Calculated properties

Q: What does HSE06//r²SCAN+rVV10 give for the removal of one surface atom as SiF4(g) on 4H-SiC(11-20), clean before adsorbing 18.6 F nm⁻² (lateral cell area of 1.07 nm²) (remark: not checked against measurements; a rebuilt layer, which a real surface needn't reach; an upper bound)?
A: The removal energy at the easiest site found, with any ligands taken from the surface is 0.57 eV.

Q: What does PBEsol on rescaled r²SCAN geometries give for (10-10) cleavage with Mn replacing Ta atoms at the fracture plane in TaN (P-6m2) (WC-type structure, 2.95 Mn per nm² or 1 per 4 primitive surface cells, neutral cell, cleaved between planes 1.70 Å apart, N-terminated on one side and Ta-terminated on the other) (remark: not checked against measurements; may be of another magnetic state)?
A: The change in rigid work of separation per Mn atom relative to the pure crystal is -1.98 eV, the rigid-block cohesive strength estimated at the separation of maximum traction in r2SCAN is 51.6 GPa and the peak traction change Δσ_max/σ_max,0 relative to the pure crystal (estimated at the r²SCAN peak opening) is -18.0 %.

Task: estimate the HSE result for substitutional Co on the Pd site in a freestanding pentagonal PdS2 monolayer (remark: such sites, shapes and spins missed their lab check).
Answer: total spin magnetization for charge state +1 2 μ_B, separation between the Co atom and its closest neighbour, S, for q = +1 2.26 Å, Bader charge of the Co atom in charge state +1 0.95 e, total spin magnetization for charge state 0 1 μ_B, separation between the Co atom and its closest neighbour, S, for q = 0 2.24 Å and Bader charge of the Co atom in charge state 0 0.78 e

Task: estimate the rev-vdW-DF2//r²SCAN+rVV10 result for the reaction O-H* + O-GaMe2* → (O)2GaMe* + CH4 (later ligand exchange; following O-H* + GaMe3 → O-GaMe2* + CH4; the grafted Ga is bonded to one O and one OH of the surface) on hydroxylated bixbyite In2O3(111) (3.4 bridging OH nm⁻²) (1.78 nm² slab cell) (remark: not checked against measurements).
Answer: reaction energy to separated products at the most favorable site found 0.34 eV

Task: estimate the HSE result for O vacancy decorated with 2 F atoms near the amorphous Al2O3/amorphous InGaZnO4 interface (distance from interface 1 into the amorphous InGaZnO4: 1.5 Å) (remark: one site in one model; a nearby site is lower; a lower state of another sort isn't counted; a lower structure may be missing; not checked against measurements).
Answer: binding energy (positive if bound) relative to 2 separate atoms of interstitial F 6.3 Å into the amorphous InGaZnO4, Fermi level at the VBM of amorphous InGaZnO4 2.40 eV and E_bind (>0 if bound) with respect to 2 separate F_i at 6.3 Å inside a-InGaZnO4, EF at the a-InGaZnO4 mid-gap 2.40 eV

Q: What does PBEsol on HSE06 geometries give for a native oxygen interstitial paired with a niobium-for-zirconium substitution (O_i–Nb_Zr) in baddeleyite (ZrO2) (charge 0, spin 1/2, about C1 symmetry, nucleus: Zr with 8 O at 2.07 to 2.36 Å, 2.12 Å from the atom with the most spin) (remark: this charge is never the stable one; the isotropic part is numerically unsure by about 3 MHz; the isotropic part lacks core polarization)?
A: The ⁹¹Zr isotropic hyperfine coupling constant is 12.2 MHz.

Q: What does r²SCAN give for the Al_Mo–Ti_Mo defect pair in Mo (Im-3m) (supercell of 108 sites, pair distance 4.47 Å, ideal sites 4.46 Å apart, 2 shared host neighbours)?
A: The change in total relaxation volume on association of the two defects is 0.0 Å³, the largest displacement among the host lattice atoms is 0.04 Å, the Bader charge on Al is 1.04 e, the shortest Al-Mo interatomic distance is 2.76 Å, the Al off-site displacement is 0.00 Å and the Bader charge on Ti is 1.21 e.

Q: What does r²SCAN on HSE06 geometries give for a ruthenium-for-germanium substitution (Ru_Ge) in rutile GeO2 (P42/mnm) (charge 0, spin 1, about D2h symmetry, nucleus: Ge with 6 O at 1.86 to 1.91 Å, 3.46 Å from the atom with the most spin, mean of 4 alike) (remark: the isotropic part lacks core polarization)?
A: The ⁷³Ge Fermi contact hyperfine interaction is -1.50 MHz and the ⁷³Ge anisotropic hf coupling A_aniso (A∥ = A_iso + 2A_aniso) is -0.16 MHz.

Q: What does r²SCAN+rVV10 give for the reaction O-ZnMe* + O3 → O-Zn(OOOMe)* (oxidant's insertion; following O-H* + ZnMe2 → O-ZnMe* + CH4; the grafted Zn is bonded to one O of the surface) on low-cristobalite SiO2(101) with 4.9 single silanol groups per square nanometre (1.63 nm² slab cell)?
A: The formed Zn-O bond length in the final state (FS) is 1.90 Å and the formed C-O bond length in the final state (FS) is 1.43 Å.

Task: estimate the RPBE//rev-vdW-DF2 result for Al(CH3CH(CH2)CH3)3 adsorbed on Al/Ni-terminated NiAl(110) precovered with 3.0 (EtCp) per nm² (1.64 nm² cell) (remark: the same calculation in rev-vdW-DF2 missed its lab check on clean surfaces; an adsorbed state may be short-lived; it binds differently on the clean surface).
Answer: ΔΔE_ads vs. clean surface (positive = weaker binding) 0.06 eV

Q: What does HSE06-D3(BJ)//r²SCAN+rVV10 give for the etch step *SnF + *O + HF(g) + H2O(g) → *SnF-F + *O-H + H2O(g), where F is shared with Sn and Sn (HF splitting its H-F bond over SnF and O, with H2O as the proton's relay) on fluorinated rutile SnO2(110), with 4.7 terminal F and 4.7 bridging F per nm² (1.29 nm² cell) (remark: not checked against measurements; other bonds change too; sensitive to the slab's thickness)?
A: The minimum ΔE_rxn over the sites sampled (separated reactants → separated products) is 1.28 eV.

Task: estimate the HSE result for Ga vacancy near the pseudomorphic Al0.25Ga0.75N/GaN(0001) interface (d = 3.5 Å into Al0.25Ga0.75N from interface 2, (000-1) N-face of GaN abutting Al0.25Ga0.75N, NN: 4 N) (remark: one site in one model).
Answer: net spin moment, q = -1 2 μ_B, R_min(N-N) across the vacancy (charge -1) 3.47 Å and largest atomic Hirshfeld spin population, on N, charge state -1 0.73 μ_B

Task: estimate the G0W0@ωB97X-D3(BJ)//ωB97X-D3(BJ) result for gaseous In(OiPr)2 (name: diisopropoxoindium) (remark: not checked against measurements).
Answer: IE of occupied level 13, numbered from the top with degenerate levels merged 14.6 eV, IE of occupied level 14, numbered from the top with degenerate levels merged 15.0 eV, IE of occupied level 15, numbered from the top with degenerate levels merged 15.4 eV, IE of occupied level 16, numbered from the top with degenerate levels merged 15.9 eV, IE of occupied level 17, numbered from the top with degenerate levels merged 18.8 eV and IE of occupied level 18, numbered from the top with degenerate levels merged 19.1 eV

Q: What does r²SCAN ΔSCF on HSE06 geometries give for a C atom (bonded to 1 H at 1.09 Å, 1 C at 1.68 Å and 2 Si at 1.86 Å; 0.5 Å from the defect's centre; 0.1 Å into the amorphous SiO2 from the interface at the Si face (0001) of 4H-SiC) at a C dangling bond (backed by three Si, a C adatom over a second-layer C) with added H (charge +2; 0.5 Å into the amorphous SiO2 from the interface at the Si face (0001) of 4H-SiC) in a stack of model 2 of the polar SiO2/4H-SiC interfaces (remark: atoms' shifts narrowly missed their lab check; one small model of the interface; the defect has rebonded away from its first site)?
A: The C 1s core-level shift relative to the same atom in the defect-free structure is 2.34 eV.

Q: What does r²SCAN+rVV10 give for a surface Hf atom (bonded to 5 O, and to O of the adsorbate; 0.8 Å below the adsorbate-free surface's top heavy atom) beside intact adsorbed N2O on clean m-HfO2(001) (coverage 0.95 × 10¹⁴ cm⁻²) (remark: the surface is metastable, as it has a lower form)?
A: The minimum Hf–O bond length is 2.01 Å, the longest Hf–O bond length is 2.28 Å and the length of the Hf-O bond to the adsorbed species is 2.26 Å.

Q: What does transition-state theory with Eckart tunneling on CCSD(T)//ωB97X-D3(BJ) give for the exchange reaction SiF4(g) + SiH2Cl2(g) → SiHF3(g) + SiHCl2F(g) (remark: not checked against measurements)?
A: The log₁₀ of the second-order rate constant (cm³ molecule⁻¹ s⁻¹) in the infinite-pressure limit at 100 °C is -40.3, the log₁₀ of the second-order rate constant (cm³ molecule⁻¹ s⁻¹) in the infinite-pressure limit at 200 °C is -34.7, the log₁₀ of the second-order rate constant (cm³ molecule⁻¹ s⁻¹) in the infinite-pressure limit at 300 °C is -31.1 and the log₁₀ of the second-order rate constant (cm³ molecule⁻¹ s⁻¹) in the infinite-pressure limit at 400 °C is -28.5.